| formula | space group | theory | remark | average volume per atom [Å³ per atom] |
|---|---|---|---|---|
| CuAl₃ | P4/mmm | PET-OMAD-S (machine-learned potential) | - | 14.6 |
| TiAgAl | I4mm | EAM (force field) | doubtful: it relaxed to a cell whose proportions differ from the given one's by over 8% | 17.4 |